Simulation summary

r2SCAN ΔSCF on r2SCAN+rVV10 geometries predicts that a surface O atom (bonded to 2 Hf, and to Ta of the adsorbate; 0.1 Å above the adsorbate-free surface's top heavy atom) beside reacted TaF5 (split into F4Ta (on Hf and O) and F (on Hf)) on bare monoclinic HfO2(-111) (coverage 0.76 per nm²) (remark: its lab check passed, but had no case like this; other products may be lower) has an O 1s core ionization energy (relative to the vacuum level of the surface with no adsorbate, calibrated using one experimental peak) of 535.86 eV, an oxygen 1s core-electron binding energy shift (ΔCEBE) from the same level in the substrate of 0.37 eV, an O 1s initial-state shift vs. the substrate line of 0.08 eV and an O 1s XPS shift due to final-state effects, measured from the substrate's own peak of 0.29 eV.